DFT results

[r2SCAN with HSE06 band edges] Zr₂ON₂ in #1, substitutional Nb on the Zr site, 1a site (0.0, 0.49, 0.51), most favorable growth conditions for the defect (remark: further charges may be stable): ΔHf (EF = E_VBM + Eg/2) = -0.16 eV
[r2SCAN with HSE06 band edges] Nb₂O₂(SO₄)₃ in #33, substitutional Cl on the O site, 4a site (0.12, 0.65, 0.23), most favorable growth conditions for the defect: ΔHf (EF = E_VBM + Eg/2) = 0.21 eV
[r2SCAN+rVV10 with HSE06 band edges] stibnite Sb2S3 in Pnma, O on S's site, site 4c at 0.2 0.25 0.31, in the growth that favours it most: ΔHf (EF = E_VBM + Eg/2) = 0.69 eV
[r2SCAN with HSE06 band edges] SrBi₂O₆ in #162, O interstitial, chemical potentials set by the host's decomposition products: ΔHf (EF = E_VBM + Eg/2) = 0.78 eV
[r2SCAN with HSE06 band edges] CaAlTaO5 in C2/c, W on Ta's site, in the growth that favours it most (remark: further charges may be stable): ΔHf (EF = E_VBM + Eg/2) = -0.32 eV
[r2SCAN with HSE06 band edges] SrGa₂Ge₂O₈ in #14, substitutional Tm on the Sr site, growth conditions giving the lowest defect formation energy (remark: further charges may be stable): ΔHf (EF = E_VBM + Eg/2) = 0.90 eV
[r2SCAN with HSE06 band edges] AgCd₂AlO₄ in #121, substitutional Si on the Al site, chemical potentials set by the host's decomposition products (remark: further charges may be stable; Its formation energy is below zero at every Fermi level, so either the crystal takes up this defect in bulk, or a competing phase that would limit it isn't listed): ΔHf (EF = E_VBM + Eg/2) = -0.79 eV
[r2SCAN with HSE06 band edges] Zn2AlO2N in Cmc21, In on Zn's site, in equilibrium with the phases into which the crystal would decompose (remark: further charges may be stable): ΔHf (EF = E_VBM + Eg/2) = 0.16 eV
[r2SCAN with HSE06 band edges] GaAl₂N₃ in #8, substitutional Mg on the Ga site, 2a site (0.33, 0, 0.66), most favorable growth conditions for the defect (remark: further charges may be stable): ΔHf (EF = E_VBM + Eg/2) = 0.69 eV
[r2SCAN with HSE06 band edges] BaGe₄O₉ in #150, substitutional Al on the Ge site, 1a site (0, 0, 0), most favorable growth conditions for the defect (remark: The perfect crystal gains by a distortion that a defect or a carrier set off in another calculation, so it is probably unstable at 0 K, and these numbers are for the undistorted form): ΔHf (EF = E_VBM + Eg/2) = 0.66 eV
[r2SCAN with HSE06 band edges] W2O3(PO4)2 in Pnma, Nb on W's site, site 4c at 0.2 0.25 0.6, in the growth that favours it most: ΔHf (EF = E_VBM + Eg/2) = 1.73 eV
[r2SCAN with HSE06 band edges] B-Ta2O5 in C2/c, interstitial Cr, in the growth that favours it most: ΔHf (EF = E_VBM + Eg/2) = -3.52 eV
[r2SCAN with HSE06 band edges] BaMo₃O₁₀ in #14, Mo interstitial, growth conditions giving the lowest defect formation energy: ΔHf (EF = E_VBM + Eg/2) = -0.55 eV
[r2SCAN with HSE06 band edges] BaSi₂O₅ in #62, substitutional Fe on the Si site, growth conditions giving the lowest defect formation energy (remark: further charges may be stable): ΔHf (EF = E_VBM + Eg/2) = 0.73 eV
[r2SCAN with HSE06 band edges] LiTa3O8 in C2/c, interstitial O, in the growth that favours it most: ΔHf (EF = E_VBM + Eg/2) = 2.75 eV
[r2SCAN with HSE06 band edges] CaMg₂N₂ in #164, substitutional O on the N site, growth conditions giving the lowest defect formation energy: ΔHf (EF = E_VBM + Eg/2) = 0.53 eV
[r2SCAN with HSE06 band edges] TaON in C2/m, S on N's site, site 4i at 0.05 0 0.86, in the growth that favours it most (remark: further charges may be stable): ΔHf (EF = E_VBM + Eg/2) = 0.76 eV
[r2SCAN with HSE06 band edges] CdZnO₂ in #33, interstitial H atom, growth conditions giving the lowest defect formation energy: ΔHf (EF = E_VBM + Eg/2) = -0.23 eV
[r2SCAN+rVV10 with HSE06 band edges] V₂O₃(SeO₃)₂ in #14, substitutional Mn on the vanadium site, at (0.04, 0.17, 0.43), Wyckoff 4e, for the growth condition that minimizes the defect's E_f (remark: further charges may be stable): ΔHf (EF = E_VBM + Eg/2) = 2.01 eV
[r2SCAN with HSE06 band edges] Tm₆UO₁₂ in #148, substitutional Nb on the U site, growth conditions giving the lowest defect formation energy: ΔHf (EF = E_VBM + Eg/2) = 0.43 eV
[r2SCAN with HSE06 band edges] Hf₃ZrO₈ in #2, substitutional N on the O site, 2i site at (0.05, 0.48, 0.62), under the growth conditions most favorable for the defect: ΔHf (EF = E_VBM + Eg/2) = 1.24 eV
[r2SCAN with HSE06 band edges] V2WO8 in Cm, Nb on W's site, in the growth that favours it most: ΔHf (EF = E_VBM + Eg/2) = 1.41 eV
[r2SCAN with HSE06 band edges] α-CaAlF₅, Ca interstitial, growth conditions giving the lowest defect formation energy (remark: further charges may be stable): ΔHf (EF = E_VBM + Eg/2) = -0.41 eV
[r2SCAN with HSE06 band edges] BaHfSi₃O₉ in #188, substitutional Al on the Hf site, growth conditions giving the lowest defect formation energy (remark: further charges may be stable): ΔHf (EF = E_VBM + Eg/2) = 0.26 eV